- ordered Sn0.5Si0.5O2 [Cmmm], (001) in-plane biaxial strain of +0.8%: PET-OMAD-S (machine-learned potential) volume 10 Å³/atom
- GeTiN2 [R-3m]: SevenNet-l3i5 (machine-learned potential) volume 11 Å³/atom
- W-Co-Pt-Ni compound WCoPtNi [Pmmm], biaxially strained by +1.6% in the (001) plane, cell otherwise fixed: MACE-MPA-0 (machine-learned potential) energy relative to the unstrained cell 11.23 meV/atom, mean in-plane stress, positive in tension 8.121 GPa
- ordered InSb0.5As0.5 [P-4m2], P-4m2 atomic arrangement with 67% mixed pairs: DFT-PBE density 5.417 g/cm³, mean distance to the nearest neighbour 2.740 Å